r²SCAN+rVV10 predicts that Sr2Bi2Te5 (P-3m1) has a calculated electronic band gap of 0.00 eV. PET-OMat-S+D3(BJ) (machine-learned potential) predicts that NaTaN2 (R-3m) (+3% biaxial strain in the (0001) plane) has a total energy per atom referenced to zero strain of 30.88 meV atom⁻¹ and a mean in-plane stress (negative in compression) of 13.36 GPa. B3LYP gives KRbSeBr6 (P4/nmm) a calculated electronic band gap of 2.99 eV. r²SCAN predicts that Pb3S2Se (P-3m1, trigonal) has an elastic constant C33 of 81.66 GPa, an elastic constant C44 of 46.05 GPa, a Voigt-Reuss-Hill Poisson ratio ν_VRH of 0.264, a longitudinal wave velocity of the polycrystalline aggregate of 3.557 km s⁻¹, a polycrystalline shear wave velocity of 2.014 km s⁻¹ and a Debye temperature from elastic constants of 220.7 K. MACE-MPA-0 (machine-learned potential) predicts that the strontium tin titanium oxide Sr2SnTiO6 (P4/mmm, tetragonal) has a ΔEf of -2.81 eV/atom. PBE gives germanium disulfide (I-42d, tetragonal) (+2% uniaxial deformation along [110]) a mean transverse normal strain of -0.440 %. r²SCAN+rVV10 gives Fe2CoNi intermetallic (Pmm2, orthorhombic) a magnetization M of 1.96 Bohr magnetons per atom. GFN1-xTB (tight binding) gives ordered Ga0.75Al0.25As (Pmm2, orthorhombic) (biaxially strained by -2% in the (100) plane) a softest optical mode frequency at q = 0 (negative if unstable) of 52.45 cm⁻¹. PBE gives the cesium barium zirconium sulfide Cs2BaZrS4 (P-3m1, trigonal) an electronic density of states near the Fermi level (within about 0.2 eV) of 1.013 states/eV per atom. LAK predicts that the gold antimonide Au5Sb (R32, rhombohedral) has an electronic density of states near the Fermi level (within about 0.2 eV) of 0.260 states/eV per atom. PBEsol gives sinoite (disilicon dinitride oxide) (+2.4% biaxial strain in (010), no Poisson relaxation) an average electron effective mass of 0.45 m0. PBE gives FeCoPd (I4mm) an electronic density of states near the Fermi level (within about 0.2 eV) of 0.810 states/eV per atom, an average Fermi velocity of 3.030 10⁵ m/s, a spin polarization near the Fermi level of -65.29 % and a maximum site-projected spin moment of 2.849 μB. r²SCAN gives Co (Im-3m) a magnetization M of 1.91 Bohr magnetons per atom. As measured, it has a saturation moment per atom of 1.41 μB (bcc). MEAM (force field) gives Co3Cu2 intermetallic (P3m1, trigonal) (biaxially strained by +1% in the (0001) plane) a total energy per atom referenced to zero strain of 2.176 meV atom⁻¹ and a mean in-plane stress (negative in compression) of 2.981 GPa. PBEsol gives ordered Ge1.5Si1.5N4 (R3, rhombohedral) a V/N of 10.6 A^3/atom. PBEsol predicts that the titanium niobium carbide Ti4Nb4C5 (Cm, monoclinic) (biaxially strained by +2.4% in the (001) plane) has a largest Ti–ligand distance in the first coordination shell of 2.189 Å and an εzz (z normal to the (001) plane) of -1.829 %.